Computed values

* hafnon (HfSiO4), Si–vacancy complex (Si_Hf–V_O), charge +1, spin 1/2, about Cs symmetry, nucleus: Si with 5 O at 1.69 to 1.98 Å and 1 Si at 2.54 Å, part of the defect, 4.28 Å from the atom with the most spin: HSE06 (remark: this charge is never the stable one) Voronoi spin population of the atom 0.008 electrons
* diamond cubic Si (No. 227), Pt–S complex (Pt_Si–S_Si), charge +1, spin 1/2, about C1 symmetry, nucleus: Si with 4 Si at 2.35 to 2.37 Å, 5.97 Å from the atom with the most spin: r2SCAN on HSE06 geometries Voronoi spin population of the atom 0.026 electrons
* HfO2 (No. 29), F–Zr complex (F_O–Zr_Hf), charge 0, spin 1/2, on the O site with 3 Hf at a mean 2.10 Å, about C1 symmetry, nucleus: F with 1 Zr at 2.21 Å, 2 Hf at 2.24 to 2.26 Å and 1 O at 2.45 Å, part of the defect, 2.21 Å from the atom with the most spin: HSE06 (remark: the electron may be partly the host's own) Voronoi spin population of the atom 0.020 electrons, Np↑ − Np↓ in the atom's PAW sphere 0.001 electrons
* 4H-SiC, P-for-Si substitution neighboring a vanadium-for-Si substitution, 4H polytype, charge +1, spin 1/2, on the quasi-cubic site of Si and the quasi-cubic site of Si, about C1 symmetry, nucleus: Si with 4 C at 1.87 to 1.89 Å, 3.1 Å from the atom with the most spin: HSE06 Voronoi spin population of the atom 0.009 electrons, local s-channel spin population (PAW-sphere projection) 0.003 electrons, Np↑ − Np↓ in the atom's PAW sphere 0.005 electrons
* ordered Hf0.5Zr0.5O2 (No. 7), W–Y complex (W_Hf–Y_Zr), polar orthorhombic phase, Hf and Zr in alternate (001) planes, charge -1, spin 1, about C1 symmetry, nucleus: Hf with 7 O at 2.05 to 2.24 Å, 3.52 Å from the atom with the most spin: r2SCAN on HSE06 geometries Voronoi spin population of the atom 0.004 electrons
* wurtzite AlN (No. 186), Hf–Sc complex (Hf_Al–Sc_Al), charge -1, spin 1, about Cs symmetry, nucleus: Sc with 4 N at 2.09 to 2.15 Å, part of the defect, 2.79 Å from the atom with the most spin: DD-PBE0 on HSE06 geometries Voronoi spin population of the atom 0.554 electrons
* monoclinic ZrO2, C–Nb complex (C_O–Nb_Zr), charge -2, spin 1/2, on the O site with 4 Zr at a mean 2.21 Å, about C1 symmetry, nucleus: Zr with 7 O at 2.06 to 2.27 Å, 3.46 Å from the atom with the most spin: PBEsol on HSE06 geometries Voronoi spin population of the atom 0.015 electrons